Simulation summary

ordered W0.5Mo0.5 (Cmm2); PET-OMat-S (machine-learned potential); atomic volume: 16 Å³ per atom
Au5Mg (P-62m); MACE-MPA-0 (machine-learned potential); atomic volume: 18 Å³ per atom